Calculated properties

Formula	Space group	Theory	V/N [Å3/atom]
SnHf3Ge4	P-43m	PBE+rVV10L	29.0